At the r²SCAN+rVV10 level, a free-standing (011) slab of polar orthorhombic (Pca21) Hf₀.₅Zr₀.₅O₂ with 8 cation layers (polar axis along c, alternating Hf and Zr planes, 2 H₂O adsorbed on each surface and 1 H⁺ transferred from the positive to the negative surface per 37 Å² cell) (remark: not checked against measurements; the bare film is only metastable; sensitive to the arrangement of H) shows an IP − IP_bare (each from the bulk valence band edge and averaged over both faces) of 0.53 eV.